Simulation summary

compound; symmetry; system; theory; remark; strain enthalpy (at 60% tensile strain) [meV/atom]
niobium nitride (NbN); Fm-3m, #225; [111] tensile test at a constant confining pressure of 4 GPa, other stresses relaxed, stress and strain measured from the hydrostatically compressed state; DFT-r2SCAN; in r2SCAN the structure is unstable, or nearly so, even before it's strained; 2173.0